{"compound": "AuCu9In2", "space_group": "No. 156", "method": "SevenNet-l3i5 (machine-learned potential)", "atomic volume [Å3/atom]": 14.4}
{"compound": "AgCuS", "space_group": "No. 63", "system": "+1.5% equibiaxial strain in (001)", "method": "PBE", "maximum distance from Cu to its first-shell neighbors [Å]": 2.352, "lattice strain perpendicular to the (001) planes [%]": -1.304}